First-principles data

When La4PSb2As [Cmmm] is calculated with SevenNet-l3i5 (machine-learned potential), the bulk elastic modulus is 57 GPa.

We ran PBEsol on substitutional Hf on the Zr site (HfZr) in PtIr3Zr2Si4 [C222] (1 out of 6) and found that its D(E) averaged from about 0.4 eV below to about 0.4 eV above EF is 0.377 states/eV per atom.